Simulation summary

When Cr substituting for Al in Pt3Al in Pm-3m (1 in 8) is calculated with PBEsol+DMFT, the largest lasting moment of a d shell in the paramagnet is 3.675 μB and the largest instantaneous moment of a d shell is 3.877 μB.